Calculations on C54 TiGe2 in Fddd with DFT (r2SCAN) yield a current spin polarisation (positive for majority spin) of 0.00 %, a lowest intraband plasma frequency over all polarization directions of 4.91 eV, a max. eigenvalue of the ωp tensor of 5.18 eV, a ρ0λ of 14.2 10⁻¹⁶ Ω m², a resistivity × electron MFP, best axis of 12.6 10⁻¹⁶ Ω m² and a ρλ along the worst axis of 15.4 10⁻¹⁶ Ω m².
With r²SCAN+rVV10, we obtain for trigonal Sc₂TaCo₃ in P-3m1, trigonal a current spin polarisation (positive for majority spin) of 59 %, a square root of the Fermi-surface average of v_F² of 4.73 10⁵ m/s, a lowest intraband plasma frequency over all polarization directions of 3.68 eV, a ρ0λ of 17.8 10⁻¹⁶ Ω m², a resistivity × electron MFP, best axis of 16.7 10⁻¹⁶ Ω m² and a ρλ along the worst axis of 18.3 10⁻¹⁶ Ω m².